Computed values

trigonal Mo1 Nb1 Se1 Te3 [No. 156], +3% (0001) biaxial strain
functional: rVV10
near-EF spin polarization: -35.23 %
maximum spin magnetic moment on a single atom: 0.413 Bohr magnetons
strain energy per atom: 17.89 meV/atom
average in-plane stress (tensile positive): 3.535 GPa

CaCuF6 [R-3], -0.8% biaxial strain in the (0001) plane
functional: r2SCAN+D3(BJ)-ATM
near-EF spin polarization: 100 %
maximum spin magnetic moment on a single atom: 0.660 Bohr magnetons
strain energy per atom: 0.131 meV/atom
average in-plane stress (tensile positive): -0.389 GPa

orthorhombic Co-Cu-Ag compound CoCuAg₈ [No. 65], at the lattice parameters of CoCuPt₈
functional: DFT-PBEsol
near-EF spin polarization: -56.10 %
maximum spin magnetic moment on a single atom: 1.381 Bohr magnetons

cubic Mo-Ni compound Mo₃Ni [No. 223], at the lattice parameters of Ta₃Ni
functional: DFT-HSE06
near-EF spin polarization: -9.49 %
maximum spin magnetic moment on a single atom: 0.343 Bohr magnetons

trigonal gold chromium oxide Au₂CrO₂ [No. 164], (0001) biaxial strain, ε∥ = +1%, ε⊥ = 0
functional: WC
near-EF spin polarization: 86.68 %
maximum spin magnetic moment on a single atom: 2.379 Bohr magnetons

trigonal calcium ruthenium nickel oxide CaRuNiO₆ [No. 149], at the lattice parameters of BaRuNiO₆
functional: DFT-HSE06
near-EF spin polarization: 100 %
maximum spin magnetic moment on a single atom: 1.307 Bohr magnetons

tetragonal ordered MnRu₂Al₁.₅In₁.₅ [No. 139], at the lattice parameters of Mn₂Fe₄Al₃In₃
functional: DFT-PBEsol
remark: doubtful: it relaxed to a cell whose proportions differ from the given one's by over 8%
near-EF spin polarization: -12.09 %

cubic Hf-Mn-Ru compound Hf₂MnRu [No. 225], at the lattice parameters of Ta₂MnRu
functional: revTPSS
remark: doubtful
near-EF spin polarization: -28.04 %